Calculated properties

Calculations on RbK3H4 (space group I4/mmm) with r²SCAN yield a hole mass (in the ab plane) of 1.6 m_e and a hole mass (along c) of 2.2 m_e. Calculations on hexagonal Pt2Fe (space group P-62m) with r²SCAN yield a reflectance (450 nm) of 56 %, a reflectance (550 nm) of 56 %, a reflectance (633 nm) of 60 % and a reflectance (650 nm) of 60 %. With r²SCAN, we obtain for hexagonal NbSc6Te2 (space group P-62m) a width of hyperbolic range of 0.00 eV and a mean interband ε2 from 800 to 2500 nm of 31. Calculations on orthorhombic CrY2B6 (space group Pbam) with r²SCAN yield a states at the Fermi level per eV per atom of its element (Y 4d) of 0.37, a states at the Fermi level per eV per atom of its element (Cr 3d) of 0.77 and a states at the Fermi level per eV per atom of its element (B 2p) of 0.084. Calculations on tetragonal VHfSi (space group P4/nmm) with r²SCAN yield a field gradient Vzz (Hf) of -9.60 ×10²¹ V/m², a field gradient's asymmetry (Hf) of 0.00, a quadrupole coupling size (Hf) of 782 MHz, a highest NQR line (Hf) of 168 MHz, a field gradient Vzz (V) of 0.29 ×10²¹ V/m² and a field gradient's asymmetry (V) of 0.00. Calculations on K2Mo3As3 (space group P-6m2) with r²SCAN+rVV10 yield a shear modulus of 26.7 GPa, a Young's modulus of 66.5 GPa, a Poisson ratio of 0.25, a density of 5.04 g/cm³, a hydrostatic bulk modulus of 37.0 GPa and a universal anisotropy index of 2.4. With r²SCAN, we obtain for tetragonal Zn4Au8Ba (space group I4/mmm) an interband ε2 (3 eV) of 5.0 and an interband ε2 (5 eV) of 5.2. Calculations on CaSnSb (space group P4/nmm) with r²SCAN+rVV10 yield a field gradient Vzz (Ca) of 3.47 ×10²¹ V/m², a field gradient's asymmetry (Ca) of 0.00, a quadrupole coupling size (Ca) of 3.42 MHz, a highest NQR line (Ca) of 0.733 MHz, a field gradient Vzz (Sn) of -13.6 ×10²¹ V/m² and a field gradient's asymmetry (Sn) of 0.00.